Simulation summary

Si substituting for Ti at the coincidence interface of C54 TiSi2(001) with Ta-terminated WC-type TaN(0001), antisite density one per 1.38 nm², 7:19 coincidence cell, 4.2° rotation, TaN strained by -1.2% and -1.8%, cell setting with a shortest and c longest by RPBE (remark: the same calculation in r2SCAN missed its lab check; an idealized interface, with no sites tried inside the TaN; the conductor would break within itself first) → Rice–Wang ΔW per antisite atom segregated to the TiSi₂ fracture surface (negative if embrittling) -0.45 eV
clean C54-TiSi₂(001) surface, reaction Hf(NMe2)4 → Hf(NMe2)3* + NMe2* (Hf(NMe2)4 = tetrakis(dimethylamido)hafnium), supercell area of 1.57 nm² by RPBE//r2SCAN+rVV10 (remark: r2SCAN+rVV10 missed its lab check on barriers; the slab has a lower form) → ETS − EIS, with the adsorbed state as initial state (IS) 0.60 eV, transition-state energy referenced to the reactants at infinite separation 0.17 eV
a-InGaZnO (In:Ga:Zn = 1:3:6), O atom (bonded to 1 Ga and 2 Zn; 3.01 Å from the defect) at an O vacancy holding one H (charge +1; as H on metal; the missing O was bonded to 2 Ga and 1 Zn; nearest metals Ga at 1.8 Å, Zn at 2.3 Å, Ga at 2.3 Å, Zn at 3.1 Å and Ga at 3.1 Å) by DFT-r2SCAN (remark: such values missed their lab check; a learned potential made the glass) → C_Q (e²qQ/h) of ¹⁷O 5.00 MHz, EFG tensor asymmetry 0.33
OH-terminated amorphous TiO₂ (4.1 OH nm⁻²), reaction O-H* + MoCl5 → O-MoCl4* + HCl, 1.46 nm² surface unit cell, gas-phase pressure of 10 Pa by transition-state theory on HSE06-D3(BJ)//r2SCAN+rVV10 (remark: r2SCAN+rVV10 missed its lab check on sticking probabilities; includes a surface proton's move; one patch of a glass that a learned potential made; with estimated vibrations) → Arrhenius activation energy for reaction from the adsorbed state (250 °C) 0.51 eV, base-10 logarithm of the unimolecular rate constant from the adsorbed state in s⁻¹ at 250 °C 7.8
reaction Ir(acac)2* → Ir(acac)* + acac* on Si-terminated IrSi(011) (axes b < a < c), acac: acetylacetonate by harmonic transition-state theory on r2SCAN+rVV10//rev-vdW-DF2 (remark: the same calculation in rev-vdW-DF2 missed its lab check on barriers) → log10 k_fwd (s⁻¹) at 200 °C 6.0, log10 k_fwd (s⁻¹) at 300 °C 7.2, log10 k_fwd (s⁻¹) at 400 °C 8.1, log10 of the reverse rate constant in s⁻¹ at 300 °C, per site at unit coverages 4.3
dissociative ionization of gaseous AsBr₃ into AsBr₂ + Br⁺ + 2 e⁻ by electron impact by CCSD(T)//ωB97X-D3(BJ) (remark: not checked against measurements) → Eth (thermochemical, 0 K) 14.15 eV
HfO₂(-111) (monoclinic, hydroxylated, 2.3 terminal OH nm⁻² + 2.3 bridging OH nm⁻²), C atom (bonded to H and 2 C) of intact adsorbed hexafluoroacetylacetone (enol), adsorbate coverage of 0.76 per nm² by r2SCAN+rVV10 (remark: at best metastable, as a reacted form is lower; a bond of the surface opens) → bond distance R(C–H) 1.08 Å, minimum bond distance r_min(C–C) 1.35 Å, largest bond length d(C–C) 1.51 Å, vertical distance above the highest heavy atom of the adsorbate-free surface 1.3 Å
amorphous In-Ga-Zn oxide (In:Ga:Zn = 1:3:2), O atom (neighbours Ga at 1.88 Å (which has 4 O), Ga at 1.91 Å (4 O), Ga at 1.96 Å (5 O)), defect-free, quenched sample 4 by HSE06 ΔSCF on r2SCAN geometries (remark: not checked against measurements; a learned potential made the glass) → ΔBE(O 1s) relative to the O mean in the defect-free film 0.10 eV
gaseous SiCl2(dmp), name: dichloro(3-dimethylaminopropyl)silicon by ωB97M-V//ωB97X-D3(BJ) (remark: not checked against measurements) → electron affinity (adiabatic, anion in loosely held pieces) 2.03 eV
a 4-atom Au cluster on bare WC(0001), ending in W, lowest form found, unreacted with the surface by DFT-PBEsol (remark: the same calculation in r2SCAN+rVV10 missed its lab check; a larger cell may hold a lower, longer shape) → Eb = [n E_adatom/slab − E_cluster/slab − (n − 1) E_slab]/n 0.09 eV, ΔE for detaching one adatom to infinite separation on the surface 0.20 eV, E_form per atom (vs. bulk metal) -0.41 eV, mean adsorption energy per atom relative to free atoms (positive = exothermic) 4.14 eV, ΔE of fission into supported clusters of size 2 and 2 0.34 eV
reaction RuO(tmm)* → RuO* + tmm* on Ru(10-11), tmm: trimethylenemethane by r2SCAN+rVV10//rev-vdW-DF2 (remark: the same calculation in rev-vdW-DF2 missed its lab check; DFT didn't follow the whole path) → activation energy (Ea) relative to the adsorbed reactant state 0.70 eV
(101) surface of α-cristobalite SiO₂ with a single-silanol density of 4.9 nm⁻², Cl atom (bonded to V; accepting an H bond from O; one of 3 alike) of intact adsorbed VOCl3, adsorbate coverage of 0.61 per nm² by HSE06 ΔSCF on r2SCAN+rVV10 geometries (remark: not checked against measurements) → Cl 2p3/2 core-level shift with respect to V-bound Cl in gaseous VOCl₃ -1.27 eV
Ag in place of one Si atom 0.4 Å below the Si-terminated NbSi2(10-12) surface by RPBE on rescaled rev-vdW-DF2 geometries (remark: the same calculation in rev-vdW-DF2 missed its lab check on pure metals) → substitution energy of Ag for Si relative to bulk Ag and bulk Si 0.98 eV, E_segr from a like site at 4.1 Å depth to this site (negative if exothermic) -1.50 eV
V3B2 (P4/mbm), r2SCAN structure by PBEsol + Boltzmann transport with a constant mean free path (remark: the same calculation in r2SCAN missed its lab check) → ordinary low-field Hall coefficient RH for B ∥ a at 295 K (negative for electrons) 2.79 ×10⁻¹⁰ m³/C, ordinary Hall coefficient R0 in the low-field limit (T = 295 K, H ∥ c, negative for electrons) 2.02 ×10⁻¹⁰ m³/C, direction-averaged ordinary low-field Hall coefficient RH at 295 K (negative for electrons) 2.53 ×10⁻¹⁰ m³/C
interstitial B at the Σ11 (113)[1-10] symmetric tilt grain boundary in L12 Al3Sc, areal solute density 1/1.11 nm⁻² by DFT-r2SCAN (remark: not checked against measurements) → lowest segregation energy relative to an interstitial site in bulk Al₃Sc (negative = favored) -1.52 eV
non-crystalline InGaZnO₄ formed by cooling at 3 kelvin per picosecond, O atom (bonded to 3 In and 1 Zn at 1.95 to 2.45 Å), sample 2, generated by quenching, no defect introduced by LAK on r2SCAN geometries (remark: such values missed their lab check; a learned potential made the glass) → C_Q (e²qQ/h) of ¹⁷O -2.64 MHz
gas-phase dissociative electron attachment e⁻ + AsH2(NHMe) → AsH2⁻ + NHMe by r2SCAN-D4//ωB97X-D3(BJ) (remark: not checked against measurements) → Eth (thermochemical, 0 K) 1.12 eV
cubic gallium monoarsenide, F atom occupying an As lattice site (F(As)), charge +1, spin 1/2, about Cs symmetry, nucleus: Ga with 4 As at 2.45 to 2.46 Å, 4.04 Å from the atom with the most spin, mean of 2 alike by DFT-HSE06 (remark: this charge is never the stable one) → N↑ − N↓ in the atom's Voronoi cell 0.024 electrons, s-projected spin magnetization within the atom's PAW sphere 0.006 electrons, p-projected spin magnetization within the atom's PAW sphere 0.011 electrons, Nd↑ − Nd↓ in the atom's PAW sphere 0.003 electrons
the first transition state in the aqueous cleavage of the Si-Si bond of SiH(OSiH3)(SiH3)-SiH3 (a cluster model of silicon's native oxide) by HF, 3 further explicit waters, etchant at 1 mol/L, associative path; at this point: Si-F forms and 2 H transfers by ωB97M-V/SMD//B3LYP-D4 → Si–Si(leaving group) Wiberg bond index 0.96, IAO atomic charge at the Si centre 0.69 e, net atomic charge of the leaving Si from IAO population analysis 0.37 e, WBI of the forming Si–F bond 0.27
ion-pair production in the gas phase (e + InH(NH₂)₂ → In(NH₂)₂⁺ + H⁻ + e) by B2GP-PLYP-D3(BJ)//ωB97X-D3(BJ) (remark: not checked against measurements) → Eth (thermochemical, 0 K) 9.08 eV
gas-phase dissociative ionization e⁻ + As(OMe)3 → As(OMe)2 + OCH3⁺ (rearranged) + 2 e⁻ by r2SCAN-D4//ωB97X-D3(BJ) (remark: not checked against measurements) → Eth (thermochemical, 0 K) 10.54 eV
antipolar orthorhombic (Pbca) HfO2 with Al on 6.25% of the cation sites and compensating vacancies on 1.56% of the O sites, clamped to the polar phase's (111) plane at -2% biaxial strain, in its own lowest orientation, one quasi-random Hf30Al2O63 cell by DFT (LDA) (remark: not checked against measurements) → shortest lattice parameter of the pseudocubic cell 4.907 Å, intermediate pseudocubic lattice constant 4.937 Å, longest pseudocubic lattice parameter 5.112 Å
bixbyite In2O3 (Ia-3), S on O's site, net spin 0 μB at charge +4 and 1 μB at charge +3, in a metastable form at charge +4 by HISS (remark: the same atoms are lower as another defect; a lower electronic state was found; one charge is never the lowest (negative U); one vibration describes it poorly; the host also self-traps holes; from an extrapolated curve; such barriers missed their lab check, and real ones can be far lower) → non-radiative hole-capture barrier by Marcus theory, starting from charge state +3 0.28 eV
zinc-blende SiGe (F-43m), Mn on Si's site, an ordered alloy, net spin 2 μB at charge +1 and 3 μB at charge 0 by DFT-HSE06 (remark: may be a broken-symmetry spin state) → mass-weighted structural difference ΔQ = (Σ mi ΔR_i²)^½ between charge states +1 and 0 1.66 amu^½ Å, maximum displacement of any atom between the q = +1 and q = 0 geometries 0.06 Å
gadolinium-doped ZrO₂ in the polar Pca2_1 phase, Gd on 12.5% of cation sites with compensating V_O on 3.12% of O sites, (001) film with εxx = εyy = 0% in the film plane, one quasirandom Zr₂₈Gd₄O₆₂ supercell, monodomain, index 1 for the long axis, index 3 for the polarization direction relative to fluorite by DFT-r2SCAN (remark: not checked against measurements; a more distorted form of the stress-free polar phase is lower) → piezoelectric stress coefficient e33 -0.90 C/m2, piezoelectric stress coefficient e31 -0.55 C/m2, piezoelectric stress coefficient e32 -1.12 C/m2, piezoelectric stress coefficient e15 -0.02 C/m2, piezoelectric stress coefficient e24 0.81 C/m2
cubic RuTi (#221), Co atom occupying a Ru lattice site (Co(Ru)), chemical-potential range limited by precipitation of the pure elements or by vacancies forming spontaneously, without other compounds as competing phases by DFT-r2SCAN (remark: not checked against measurements) → Co impurity formation energy in the Ru-rich limit, referenced to bulk Co 1.01 eV, Co impurity formation energy in the Ti-rich limit, referenced to bulk Co -0.68 eV
gas-phase fragmentation [SbH₂Cl]⁺ (rearranged structure) → Cl⁺ + SbH₂ by ωB97M-V//ωB97X-D3(BJ) (remark: not checked against measurements) → dissociation energy at 0 K 7.09 eV
gaseous CHF2O, name: difluoromethoxy radical by binary-encounter-Bethe (BEB) theory on Hartree-Fock orbitals with an ωB97M-V threshold → maximum total EI cross section 4.85 Å²
free pair of neutral boron and bromine atoms, lowest-lying state found, central collision (b = 0), energy in the centre-of-mass frame by scalar-relativistic CCSD(T) (remark: not checked against measurements) → classical turning point at 1000 eV 0.359 Å, classical turning point at 3000 eV 0.2143 Å
cubic indium monoarsenide (#216), Si atom occupying an As lattice site (Si(As)), defect charge of -1 by DFT-r2SCAN (remark: the host's gap nearly or wholly closes in this functional) → on-site IFC of Si (isotropic) 10.7 eV/Å²
N_O defect in a-In-Ga-Zn-O with a cation ratio of In:Ga:Zn = 2:1:3 by DD-PBE0 (remark: a learned potential made the glass; not checked against measurements, and a related check on crystals missed) → σ of ε(+1/-1) over sites 0.33 eV, site-to-site standard deviation of the charge transition level ε(+1/-1) relative to the VBM 0.30 eV
a-InGaZnO (In:Ga:Zn = 1:2:1), O atom (bonded to 3 In and 1 Ga; 3.89 Å from the defect) at an O vacancy holding one H (charge -1; as H on metal; the missing O was bonded to 3 In and 1 Ga; nearest metals Ga at 2.3 Å, In at 2.3 Å, In at 2.4 Å, In at 2.5 Å and Zn at 3.1 Å) by DFT-r2SCAN (remark: not checked against measurements; a learned potential made the glass; it may ionize in a larger cell; metals trap two of the electrons, and in HSE06 such forms are almost never as stable as charge +1; includes a lasting rearrangement of the glass; without the cell's charged background, about 0.2 eV higher per unit of positive charge; with the core hole its sign may differ) → initial-state O 1s core-level shift (CLS) from the mean O binding energy in the defect-free film -0.17 eV, O 1s binding energy shift in the initial-state approximation, relative to the same atom without the defect -0.02 eV